DFT results

half-Heusler BiPtY, substitutional silver impurity at the platinum site (Ag_Pt), 1 out of 8 / DFT-r2SCAN (remark: doubtful) / substitutional energy: 2.22 eV
Cs3RbO2 (Pn-3m) / MACE-MPA-0 (machine-learned potential) (remark: doubtful: the cell and its end members may not have kept one structure) / Rb2O–Cs2O mixing energy (Fm-3m endmembers as reference): 15.67 meV atom⁻¹
ordered Ga0.75Al0.25As (P3m1, no. 156), neutral gallium-site vacancy (V_Ga) (site 2 of 3), simulation box of 32 atoms / DFT-PBE (remark: doubtful: the moment doesn't fit the electron count, so bands are partly filled on this k-mesh) / computed largest eigenvalue gap in the neighborhood of the Fermi level: 0.207 eV / computed E_gap (HOMO-LUMO): 0.000 eV; vs experimental value: Ga0.75Al0.25As (alloy, F-43m): band gap 1.81 eV (film, 300 K, direct, reflectivity)
NiAs-type ZrTe (P63/mmc), (10-10) surface, 9.6 Å film / DFT-PBEsol / average DOS within approximately ±0.2 eV of the Fermi level: 0.792 states/eV per atom
PtHfSe3Te (Pm, no. 6), isolated sheet, 2 ML / r2SCAN+rVV10 / cleaving energy: 0.33 J m-2
ilmenite-type LiNbO3 (R-3), neutral Nb vacancy, 40-atom cell, from the pure elements / DFT-r2SCAN (remark: doubtful: it includes the strain energy of another functional's geometry) / energy of formation: 16.34 eV
IrNiSi2(1 0 0) (Pmn21, no. 31), film thickness 3.4 Å / vdW-DF-cx / average DOS within approximately ±0.2 eV of the Fermi level: 0.704 states/eV per atom
ordered W0.5Mo0.5O2(0 1 0) (Cmmm, no. 65), film thickness 14.0 Å / DFT-r2SCAN / average DOS within approximately ±0.2 eV of the Fermi level: 0.314 states/eV per atom
NbWS2Se2 (Cm), sheet, 2 layers / DFT-r2SCAN / computed energy gap: 0.00 eV
Co2RhTa (P4/mmm, no. 123), neutral cobalt-site vacancy (V_Co), relative to the pure elements, supercell of 32 atoms / MACE-MPA-0 (machine-learned potential) / energy of formation: 1.95 eV
Pt3S2Se4 (P3m1, no. 156), neutral sulfur-site vacancy (V_S) (site 2 of 2), simulation box of 36 atoms / PBE+D3(BJ) / average DOS within approximately ±0.4 eV of the Fermi level: 0.265 states/eV per atom
2H-WS2 (P63/mmc), sheet, 3 layers / rev-vdW-DF2 / reciprocal of the direction-averaged inverse hole effective mass: 0.788 mₑ